| Crystal | System | Functional | Remark | Activation energy of diffusion [eV] |
|---|---|---|---|---|
| additional Br atom in a-W2N | mean across simulation boxes, uncorrected for zero-point motion | DFT (r2SCAN) | not checked against measurements; a site's energy may be too low, if the glass itself settled; the glass itself settled at a saddle, which makes this unsure; a most stable site has a host atom moved to another place, and a lower one may have been missed; an unconverged hop may be higher; leaves out a cell with no converged saddle; for H in metallic glasses such barriers are mostly above the measured ones; a learned potential made the glass | 4.64 |